First-principles data

compound  space group  experimental value  functional  remark  ΔE_f [eV per atom]
triclinic AlAsO4  P1, #1  AlAsO4 (P3121): formation enthalpy = -1431.1 kJ/mol (298.15 K)  HSE06 hybrid DFT  -  -1.94
orthorhombic TaTiCo10  Pmmm, #47  -  GGA-PBEsol  -  -0.14
rhombohedral Be2Zn5S7  R3m, #160  -  PBEsol+D3(BJ)  doubtful: it includes the strain energy of another functional's geometry  -0.90
tetragonal Rh3P2  P-4m2, #115  -  RPA@r2SCAN  -  -0.63
monoclinic Ca8CuNi3  Pm, #6  -  r2SCAN meta-GGA  -  -0.08
Mg4Bi2O  I4/mmm  -  vdW-DF-C09  -  -1.00
orthorhombic Mg4La4BiSb3O2  Amm2, #38  -  optPBE-vdW  -  -1.40
rhombohedral CBrN  R3m, #160  CBrN (Pmmn): formation enthalpy = 33.58 kcal/mol (298 K)  PET-MAD-S 1.6+D3(BJ) (machine-learned potential)  -  0.36